Compound, Case, Theory, Remark, Result
amorphous In-Zn oxide (In:Zn = 5:1), "O atom (bonded to 2 In and 2 Zn at 2.01 to 2.11 Å), defect-free, quenched sample 6", r2SCAN with semicore states, such values missed their lab check; a learned potential made the glass, quadrupole coupling C_Q of ¹⁷O -2.88 MHz
non-crystalline In–Ga–Zn oxide with [In]:[Ga]:[Zn] = 2:1:2, "O atom (bonded to 1 In, 1 Ga and 2 Zn; to 1 In and 2 Zn without the defect; 3.12 Å from the defect) at interstitial H (charge +1; as a hydroxyl; nearest metals Zn at 2.5 Å, Zn at 2.6 Å, In at 2.8 Å, In at 2.8 Å and In at 3.2 Å)", DFT-r2SCAN, such values missed their lab check; a learned potential made the glass; includes a lasting rearrangement of the glass, quadrupole coupling C_Q of ¹⁷O -2.79 MHz; field-gradient asymmetry η 0.68
a-In-Zn-O (cation ratio In:Zn = 1:3), "O atom (bonded to 4 Zn at 1.93 to 2.04 Å), quenched structure 5, no defects", LAK on r2SCAN geometries, such values missed their lab check; a learned potential made the glass, quadrupole coupling C_Q of ¹⁷O -1.71 MHz
a-In-Zn-O (cation ratio In:Zn = 2:1), "O atom (bonded to 4 In; 3.98 Å from the defect) at interstitial H (charge +1; as a hydroxyl; nearest metals Zn at 2.4 Å, In at 2.6 Å, Zn at 2.8 Å, In at 2.9 Å and In at 2.9 Å)", HSE06 on r2SCAN geometries, such values missed their lab check; a learned potential made the glass, quadrupole coupling C_Q of ¹⁷O -2.71 MHz
amorphous Ga-Zn oxide (Ga:Zn = 1:2), "O atom (bonded to 1 Ga and 3 Zn; 3.89 Å from the defect) at an O vacancy (charge 0; the missing O was bonded to 1 Ga and 3 Zn; nearest metals Ga at 1.4 Å, Zn at 2.0 Å, Zn at 2.4 Å, Zn at 2.5 Å and Ga at 3.4 Å)", DFT-r2SCAN, such values missed their lab check; a learned potential made the glass; includes a lasting rearrangement of the glass, quadrupole coupling C_Q of ¹⁷O -2.16 MHz; field-gradient asymmetry η 0.22
a-Ga-Zn-O (cation ratio Ga:Zn = 5:1), "O atom (bonded to 3 Ga; 3.10 Å from the defect) at an O vacancy holding two H (charge +2; as one H on metal and a hydroxyl; the missing O was bonded to 3 Ga; nearest metals Ga at 1.6 Å, Ga at 2.6 Å, Ga at 3.0 Å, Ga at 3.3 Å and Ga at 3.3 Å)", LAK on r2SCAN geometries, such values missed their lab check; a learned potential made the glass, quadrupole coupling C_Q of ¹⁷O 5.58 MHz
amorphous In-Ga-Zn oxide (In:Ga:Zn = 3:2:1), "O atom (bonded to 4 In at 2.17 to 2.23 Å), defect-free, quenched sample 8", LAK on r2SCAN geometries, such values missed their lab check; a learned potential made the glass, quadrupole coupling C_Q of ¹⁷O -2.01 MHz
a-In-Ga-O (cation ratio In:Ga = 3:1), "O atom (bonded to 1 In and 2 Ga; 3.89 Å from the defect) at an O vacancy with one H 3.7 Å away (charge -1; as H on metal; the missing O was bonded to 2 In and 1 Ga; the metals nearest to the vacant site are In at 2.0 Å, In at 2.0 Å, In at 3.4 Å, In at 3.4 Å and In at 3.5 Å)", DFT-r2SCAN, "such values missed their lab check; a learned potential made the glass; metals trap two of the electrons, and in HSE06 such forms are almost never as stable as charge +1", quadrupole coupling C_Q of ¹⁷O 5.00 MHz; field-gradient asymmetry η 0.87